Computed values

sodium sulfate-V, (001) plane strained biaxially by +4.5% by PBEsol → electron effective mass 0.53 m_e
Mg₃S₂Se (space group P31m) by LDA → electron effective mass 0.22 m_e